compound  space group  case  theory  surface energy γ [J m-2]
Cu2Al  P-3m1  (10-10) surface, 3.6 Å film  PBEsol  1.79